First-principles data

Fe1 I12 La6 Na1 (R-3) was studied in r2SCAN+rVV10, where its ΔE_f equals -1.5 eV atom⁻¹. Al3 Ba1 Si1 (I4mm) was studied in r2SCAN meta-GGA, where its ΔE_f equals -0.3 eV atom⁻¹. Within r2SCAN meta-GGA, Hf2BiP (R3m) is found to have a ΔE_f of -0.9 eV atom⁻¹. Within r2SCAN+U, Ba2BiFeO6 (Fm-3m) is found to have a ΔE_f of -2.2 eV atom⁻¹. Within r2SCAN meta-GGA, Mo1 Ta1 W2 (F-43m) is found to have a ΔE_f of -0.1 eV atom⁻¹. Within r2SCAN meta-GGA, Bi1 Pd2 Y2 (P4/mbm) is found to have a ΔE_f of -0.9 eV atom⁻¹. Br6 Cd1 Rb1 Ru1 (C2) was studied in r2SCAN+rVV10, where its ΔE_f equals -0.9 eV atom⁻¹. Within r2SCAN+U+rVV10, Cs1 Hg2 I8 Ti1 (P-1) is found to have a ΔE_f of -0.8 eV atom⁻¹. Within r2SCAN meta-GGA, Ba6 In2 Sr1 (C2/m) is found to have a ΔE_f of -0.3 eV atom⁻¹. Within r2SCAN meta-GGA, RbBiClF3 (C2/m) is found to have a ΔE_f of -2.5 eV atom⁻¹. Cu5Si (P-62m) was studied in r2SCAN meta-GGA, where its ΔE_f equals -0.1 eV atom⁻¹. Within r2SCAN+U, Ag2 Cu1 F4 (I4/mmm) is found to have a ΔE_f of -1.4 eV atom⁻¹. Within r2SCAN meta-GGA, Ag1 La3 Sn1 (C2/m) is found to have a ΔE_f of -0.5 eV atom⁻¹. CsK2Cd2Cl7 (I4/mmm) was studied in r2SCAN+rVV10, where its ΔE_f equals -1.9 eV atom⁻¹. Within r2SCAN meta-GGA, Hf1 Ni1 Si3 (Cmmm) is found to have a ΔE_f of -0.5 eV atom⁻¹. Within r2SCAN meta-GGA, Mo4 Pt2 Rh3 (C2/m) is found to have a ΔE_f of -0.2 eV atom⁻¹. In1 Pd7 (I4/mmm) was studied in r2SCAN meta-GGA, where its ΔE_f equals -0.3 eV atom⁻¹. Within r2SCAN meta-GGA, In3 La2 Zn5 (Ibam) is found to have a ΔE_f of -0.5 eV atom⁻¹. Within r2SCAN meta-GGA, Ge4 Se5 Sn1 (C2/m) is found to have a ΔE_f of -0.2 eV atom⁻¹. Within r2SCAN meta-GGA, Hf5 N5 Sc1 (C2/m) is found to have a ΔE_f of -1.8 eV atom⁻¹. Nb8 Ta1 (I4/mmm) was studied in r2SCAN meta-GGA, where its ΔE_f equals 0.0 eV atom⁻¹. Within r2SCAN meta-GGA, Ni2 P2 V1 (P-3m1) is found to have a ΔE_f of -0.6 eV atom⁻¹. Cr2 Pu1 Rb3 Se6 (C2/m) was studied in r2SCAN+rVV10, where its ΔE_f equals -1.3 eV atom⁻¹. Within r2SCAN meta-GGA, Ba1 O9 Pu2 Rb3 (Cm) is found to have a ΔE_f of -2.5 eV atom⁻¹.